DFT results

HSE06-D3//r²SCAN+rVV10 gives HfBr$_{4}$(ads) on a-HfO$_{2}$, OH site density 6.7 /nm² (coverage 0.84 per nm², intact) (remark: not checked against measurements; one small patch, and a learned potential made the glass) a binding energy to the surface (negative if bound) of -3.17 eV.
HISS gives N_Ge at a Ge dangling-bond site backed by three Ge atoms near the Ge(001)/Al$_{2}$O$_{3}$ interface (0.3 Å into the Ge from interface 1, the upper (001) face of Ge against Al2O3) (remark: one site in one model; one charge is only metastable; the same calculation in HSE06 missed its lab check) a defect level (+1/0) above E$_{V}$ of germanium of -0.06 eV and a defect level (-1/-2) above E$_{V}$ of germanium of 1.03 eV.
harmonic transition-state theory on RPBE//rev-vdW-DF2 gives N(CH$_{3}$)$_{2}$* → CH$_{3}$NCH$_{2}$* + H* on the Si-terminated CoSi$_{2}$(111) surface a log10 of the forward rate constant in s⁻¹ at 200 °C of 3.1, a log10 of the forward rate constant in s⁻¹ at 300 °C of 4.9, a log10 of the forward rate constant in s⁻¹ at 400 °C of 6.3 and a lg(k$_{rev}$/s⁻¹) at 300 °C, site-normalised, unit coverages of 7.2.
transition-state theory on r²SCAN+rVV10 gives the reaction [C11H19O2]* + HfCp(NMe2)3 → NMe2* + [C11H19O2]Hf(C5H5)(NMe2)2* (HfCp(NMe2)3 = (cyclopentadienyl)tris(dimethylamido)hafnium) at a full inhibitor layer of 2,2,6,6-tetramethyl-3,5-heptanedione (enol) (bound by Hthd → C11H19O2* + ½ H2; 1.9 per nm²) on pristine Ru(0001) (1.57 nm² cell, gas at 10 Pa) (remark: not checked against measurements; from a constrained structure, not a true saddle; the final products' energy is unknown; with estimated vibrations) a log10 of the net rate per site in s⁻¹ at 150 °C, ignoring competing reactions of -32.9, a log10 of the net rate per site in s⁻¹ at 250 °C, ignoring competing reactions of -27.9 and a log10 of the net rate per site in s⁻¹ at 350 °C, ignoring competing reactions of -24.5.
LAK gives interstitial O in a stack of amorphous SiO2 between TaN(001) electrodes with 4.0 more O per nm² (2.0 Å from the electrode's outer plane at interface 1, 8.0×10¹³ per cm²) (remark: one site in one model; includes a wider rearrangement of the stack; not checked against measurements) a formation energy at the metal gate Fermi level, chemical potential from O$_{2}$ molecules of -3.87 eV.
r²SCAN+rVV10 gives the reaction RuO4 → RuO4(H)* (in which the surface's Si-H bond parts, with what it took from the surface in brackets) on β-Si$_{3}$N$_{4}$(0001) surface terminated with 6.0 Si-H and 6.0 NH groups per nm² (1.50 nm² cell) a Bader charge on the reacting Si atom in the transition state of 3.02 e and a Bader charge on the reacting H atom in the transition state of -0.28 e.
r²SCAN gives bismuth-doped germanium (Fd-3m) with a substitutional dopant concentration of 3.4×10²⁰ cm⁻³ (0.781 at.%) (periodic array of neutral dopants, at the undoped r2SCAN lattice) (remark: not checked against measurements; rough, as the carriers share unlike valleys) a calculated band gap change due to dopant-induced lattice strain alone of -0.028 eV.
GGA-PBEsol predicts that P randomly substituted for Si in NiSi$_{2}$ (Fm$\bar{3}$m, #225) (2.9 per 100 lattice sites, or 4% of the Si sites) has a closest P···P contact of 2.82 angstrom, a minimum P–Ni nearest-neighbor distance of 2.31 angstrom, a minimum P–Si nearest-neighbor distance of 2.65 angstrom, a closest Ni···Ni contact of 3.77 angstrom, a minimum Ni–Si nearest-neighbor distance of 2.31 angstrom and a closest Si···Si contact of 2.64 angstrom.
GGA-PBEsol predicts that Mo at the coincidence interface of Rh(111) with Al-terminated α-Al2O3(0001) (one solute atom per 0.75 nm², matched at 3:1 surface cells, rotated by 30°, Al2O3 strained by -2.2% and -2.2%) (remark: the same calculation in r2SCAN missed its lab check; an idealized interface, with no sites tried inside the Al2O3; the cell's two interfaces act on each other across the thin layer) has a Rice-Wang change in work of separation per solute atom, solute on the Rh fracture surface (negative if embrittling) of -0.05 eV.
ωB97M-V without VV10//ωB97X-D3(BJ) gives gaseous SrCp2 (name: bis(cyclopentadienyl)strontium) an electric dipole moment of 0.19 D.
r²SCAN gives a zirconium-for-tantalum substitution (ZrTa) in orthorhombic Ta$_{3}$N$_{5}$ (on the 4c site with 6 N neighbours at a mean 2.08 Å) a nearest-neighbour Zr–N distance, charge state +3 of 2.10 angstrom and a magnitude of the Zr displacement from its lattice site for defect charge +3 of 0.15 angstrom.
r²SCAN predicts that C on S's site next to C on S's site in 2H-MoS2 (P63/mmc) (2H polytype, at the measured lattice, charge -2) has an avg. Bader charge (2 Mo sites, 1.8 Å from defect center) of 1.38 e, a Bader charge on a single Mo atom at 1.9 Å from the defect centre of 1.38 e and an avg. Bader charge (11 S sites, 3.5 Å from defect center) of -0.68 e.
rev-vdW-DF2 predicts that the transition state for diffusion of B into the Cu(111) surface (2.0 B atoms/nm², between its most stable site up to 2.15 Å deep and that 2.15 to 4.3 Å deep) has a ν$_{⊥}$(B) (lower of two modes perpendicular to the path, fixed host) of 469 cm⁻¹ and a B local vibrational mode (LVM) frequency, higher of two normal to the migration path, host frozen of 613 cm⁻¹.
scalar-relativistic CCSD(T) predicts that the Mo–Te pair (neutral atoms, isolated) (lowest electronic state found, head-on collision, by centre-of-mass energy) (remark: not checked against measurements) has a minimum approach distance at an energy of 1000 eV of 0.708 angstrom and a minimum approach distance at an energy of 3000 eV of 0.507 angstrom.
RPBE//r²SCAN+rVV10 predicts that the etch step (*O)Si(CH3)3 + HCl(g) → *OH + SiCl(CH3)3(g) (HCl breaking the last Si-O back bond) on OH-terminated SiO$_{2}$(101) (α-cristobalite, single silanols, 4.9 OH nm⁻²) (1.63 nm² cell) (remark: r2SCAN+rVV10 missed its lab check on barriers) has a ΔE‡ relative to the adsorbed reactants of 1.05 eV, a transition-state energy relative to the separated reactants of 1.35 eV, a reverse activation energy relative to the adsorbed products of 1.41 eV and an overall activation barrier including desorption (largest uphill energy difference from any state to a later one) of 1.35 eV.
r²SCAN gives the NiAl(110) surface (Pm$\bar{3}$m, #221) (16.2 Å slab, relaxed in the 1×1 cell, cut between atomic planes 2.02 Å apart, with Ni and Al outermost on both sides, for the outermost Al atom) a z − z$_{bulk}$ (z along the outward surface normal) of 0.08 angstrom, an in-plane shift Δr$_{∥}$ from the bulk lattice site of 0.00 angstrom, a net Bader charge of 1.45 e and a nearest Al–Ni separation of 2.483 angstrom.